First-principles data

When BaPtTeO6 (P312) (at 300 K) is calculated with r²SCAN, the lattice thermal conductivity κ$_L$ is 8.3 W/(m·K), the monoisotopic lattice thermal conductivity is 8.4 W/(m·K), the phonon thermal conductivity for a grain size of 100 nm is 5.8 W/(m·K), the thermal diffusivity α (lattice only) is 4.2 mm²/s, the constant-volume volumetric heat capacity ρc_v is 2.00 MJ/(m³ K) and the anharmonic phonon line width in % of frequency (heat-capacity-weighted average) is 0.77.